LiFeF3 in Cmc21; AM05; magnetic moment: 0.00 μB/atom
NiCr2O4 in Fd-3m, -1.5% uniaxial strain along [001]; DFT-PBEsol; magnetic moment: 0.57 μB/atom [lab value: unstrained NiCr2O4 (spinel, Fd-3m): saturation moment per atom = 0.043 μB]
perovskite yttrium chromite; DFT-r2SCAN (remark: not the ground state); magnetic moment: 0.60 μB/atom
Al1 Mn1 O6 Sc2 in P4/mmm; DFT (LDA) (remark: doubtful); magnetic moment: 0.22 μB/atom
MnTe2 in Pa-3, +1.5% biaxial strain in the (110) plane; LAK; magnetic moment: 1.19 μB/atom
Cu1 Na2 O6 Si2 in P21/c; DFT-PBE; magnetic moment: 0.09 μB/atom
CaMn6O8 in Fm-3m; DFT-r2SCAN; magnetic moment: 1.73 μB/atom
As2 Ca1 Co1 Ni1 in I-4m2; DFT-r2SCAN; magnetic moment: 0.33 μB/atom
Co1 Fe1 in Pm-3m, +2% uniaxial deformation along [111], cell otherwise fixed; WC; magnetic moment: 2.23 μB/atom [lab value: unstrained Co1 Fe1 (Pm-3m): saturation moment per atom = 2.5 μB (0 K)]
Co4 Fe3 Pd4 Pt1 in Pmm2; DFT-r2SCAN; magnetic moment: 1.52 μB/atom
Ag4 Co1 in P-1; revPBE; magnetic moment: 0.00 μB/atom
Hf1 Mn1 O6 Sr2 in P4/mmm; DFT-PBE (remark: not the ground state); magnetic moment: 0.30 μB/atom
D03-ordered triiron aluminide, at 5 GPa; DFT-r2SCAN; magnetic moment: 1.73 μB/atom [lab value: Fe3Al (Fm-3m) at ambient pressure: saturation moment per atom = 1.3 μB]
NiCu3 in Pm-3m, on the lattice of PtCu3; DFT-PBE; magnetic moment: 0.00 μB/atom
Cr1 Ru2 Si1 in Fm-3m; DFT-r2SCAN (remark: not the ground state); magnetic moment: 0.50 μB/atom
As1 Mn1 Sn1 in Fddd; DFT-PBE; magnetic moment: 0.82 μB/atom
V1 Zr1 in Pm-3m, [001] axis strained uniaxially by +1.2%; DFT-PBE; magnetic moment: 0.00 μB/atom
EuB2TiO6 in R-3; PBE+U; magnetic moment: 0.70 μB/atom
TiAl (titanium aluminide) in P-6m2; DFT-PBE (remark: doubtful); magnetic moment: 0.17 μB/atom
Co2 Ir1 in P3m1, [1-100] axis strained uniaxially by -1%; DFT-PBE; magnetic moment: 0.00 μB/atom
K6 Mn1 O4 in P63mc, FM state; PBE+U; magnetic moment: 0.45 μB/atom
Mn1 O1 Te1 in Imm2; DFT-PBE; magnetic moment: 0.00 μB/atom
NiVO3 in Cmcm; DFT-PBEsol (remark: doubtful); magnetic moment: 0.20 μB/atom
Co1 Ge1 Mn1 in P63/mmc; DFT-PBEsol; magnetic moment: 0.93 μB/atom [lab value: saturation moment per atom = 0.92 μB (Ni2In type, approximate)]